Calculated properties

Ge at the Σ3 (112)[1-10] symmetric tilt grain boundary in bcc Mo, one solute atom per 0.73 nm² by r2SCAN (remark: this method missed its lab check) => segregation energy from a substitutional site in bulk Mo (negative if bound) (most stable site) -0.26 eV